Calculated properties

1. Bi2O3 in P21/c, interstitial O, in the growth that favours it most: r2SCAN with HSE06 band edges (remark: further charges may be stable) defect formation enthalpy with the Fermi energy at midgap 0.36 eV
2. Cd1 Ga1 N1 O1 in Pca2_1, gallium-site cobalt (CoGa), chemical potentials set by the host's decomposition products: r2SCAN with HSE06 band edges defect formation enthalpy with the Fermi energy at midgap 1.12 eV
3. magnesium boron nitride (Mg3BN3) in P4/mmm, nitrogen-site sulfur (SN), 1c site (0.5, 0.5, 0), most favorable growth conditions for this defect: r2SCAN with HSE06 band edges (remark: further charges may be stable) defect formation enthalpy with the Fermi energy at midgap 0.84 eV
4. potassium metatitanate (K2TiO3) in Cmcm, oxygen interstitial (O(i)), at the defect's most favorable μ limit: r2SCAN with HSE06 band edges (remark: further charges may be stable) defect formation enthalpy with the Fermi energy at midgap 1.46 eV
5. SrSnF6 (strontium tin fluoride) in Fm-3m, fluorine interstitial (F(i)), at the defect's most favorable μ limit: r2SCAN with HSE06 band edges defect formation enthalpy with the Fermi energy at midgap 0.79 eV
6. Ba1 Cu1 Sc1 Se1 Te2 in Cmcm, selenium-site nitrogen (NSe), at the defect's most favorable μ limit: r2SCAN+rVV10 with HSE06 band edges defect formation enthalpy with the Fermi energy at midgap 1.99 eV
7. ErCuS2 in Pnma, Cl on S's site, site 4c at 0.3 0.25 0.26, in the growth that favours it most: r2SCAN with HSE06 band edges (remark: further charges may be stable) defect formation enthalpy with the Fermi energy at midgap 0.89 eV
8. AgSnO(AsO4) in C2/c, Sr on Ag's site, in equilibrium with the phases into which the crystal would decompose: r2SCAN with HSE06 band edges defect formation enthalpy with the Fermi energy at midgap 0.54 eV
9. ordered GaSb0.25As0.75 in P-43m, antimony-site carbon (CSb), at the defect's most favorable μ limit: r2SCAN+rVV10 with HSE06 band edges defect formation enthalpy with the Fermi energy at midgap 1.27 eV
10. rubidium tungstate (Rb2WO4) in C2/m, rubidium-site barium (BaRb), 4i site at (0.01, 0, 0.24), under the growth conditions most favorable for the defect: r2SCAN with HSE06 band edges (remark: further charges may be stable) defect formation enthalpy with the Fermi energy at midgap -1.02 eV
11. wurtz-stannite Cu2HgSiSe4, mercury vacancy (VHg), at the defect's most favorable μ limit: r2SCAN with HSE06 band edges (remark: further charges may be stable) defect formation enthalpy with the Fermi energy at midgap 0.91 eV
12. C10H12CdN4O4 in P-1, oxygen-site sulfur (SO), Wyckoff 2i, x = 0.13, y = 0.29, z = 0.89, at equilibrium with the decomposition phases: r2SCAN+rVV10 with HSE06 band edges (remark: further charges may be stable) defect formation enthalpy with the Fermi energy at midgap 1.75 eV
13. H1 I1 Li2 O1 in Pnma, oxygen vacancy (VO), at the defect's most favorable μ limit: r2SCAN with HSE06 band edges (remark: further charges may be stable) defect formation enthalpy with the Fermi energy at midgap 1.82 eV
14. CsOH·3H2O in P2_1/c, cesium-site calcium (CaCs), at the defect's most favorable μ limit: r2SCAN+rVV10 with HSE06 band edges defect formation enthalpy with the Fermi energy at midgap 1.35 eV
15. ordered Mg0.25Cd0.75Te in P-43m, cadmium-site neodymium (NdCd), at the defect's most favorable μ limit: r2SCAN+rVV10 with HSE06 band edges defect formation enthalpy with the Fermi energy at midgap 1.16 eV
16. cadmium pyroborate (Cd2B2O5) in P-1, boron vacancy (VB), 2i site at (0.32, 0.87, 0.18), under the growth conditions most favorable for the defect: r2SCAN with HSE06 band edges defect formation enthalpy with the Fermi energy at midgap 3.40 eV
17. Cd1 Ga4 P4 S1 in R3m, gallium-site silicon (SiGa), 3a site (0, 0, 0.4), most favorable growth conditions for the defect: r2SCAN with HSE06 band edges defect formation enthalpy with the Fermi energy at midgap 0.09 eV
18. Zn2TaN3 (zinc tantalum nitride) in Cmc2_1, nitrogen interstitial (N(i)), chemical potentials set by the host's decomposition products: r2SCAN with HSE06 band edges defect formation enthalpy with the Fermi energy at midgap 3.25 eV
19. monoclinic GaAlO3 in C2/m, interstitial O, in the growth that favours it most: r2SCAN with HSE06 band edges defect formation enthalpy with the Fermi energy at midgap 3.45 eV
20. SrCa5O6 (strontium calcium oxide) in C2/m, strontium-on-calcium antisite (SrCa), at (0, 0.33, 0), Wyckoff 4g, synthesis conditions most conducive to this defect: r2SCAN with HSE06 band edges defect formation enthalpy with the Fermi energy at midgap 0.19 eV
21. BaGa2Se4 (barium gallium selenide) in Cccm, gallium-on-selenium antisite (GaSe), Wyckoff 8k, (x, y, z) = (0.25, 0.25, 0.16), lowest defect E_f over the allowed chemical potential range: r2SCAN+rVV10 with HSE06 band edges (remark: further charges may be stable) defect formation enthalpy with the Fermi energy at midgap 2.05 eV
22. Ca11Al14O32 in C2, Si on Al's site, site 4c at 0.02 0.13 0.29, in the growth that favours it most: r2SCAN with HSE06 band edges defect formation enthalpy with the Fermi energy at midgap -1.17 eV
23. B4 zinc oxide, zinc-site gold (AuZn), at the defect's most favorable μ limit: r2SCAN with HSE06 band edges defect formation enthalpy with the Fermi energy at midgap 2.90 eV
24. triclinic tungsten(VI) oxide, oxygen-site nitrogen (NO), 2i site at (0.22, 0.03, 1.01), under the growth conditions most favorable for the defect: r2SCAN with HSE06 band edges defect formation enthalpy with the Fermi energy at midgap 3.31 eV